Task: estimate the rev-vdW-DF2 result for atomic Si adlayer on Mo(111) (1.2 nm² cell).
Answer: mean formation energy per adsorbate (17.5 per nm², against SiH4(g) and H2(g)) -0.92 eV

Task: estimate the rev-vdW-DF2 result for CH3C(ads) on Ru(0001) (1.02 nm² cell).
Answer: mean formation energy per adsorbate (1.0 per nm², against CH4(g) and H2(g)) 0.80 eV, mean formation energy per adsorbate (2.9 per nm², against CH4(g) and H2(g)) 0.83 eV, mean formation energy per adsorbate (3.9 per nm², against CH4(g) and H2(g)) 0.86 eV, mean formation energy per adsorbate (5.9 per nm², against CH4(g) and H2(g)) 0.92 eV, mean formation energy per adsorbate (6.9 per nm², against CH4(g) and H2(g)) 0.94 eV and mean formation energy per adsorbate (7.9 per nm², against CH4(g) and H2(g)) 0.97 eV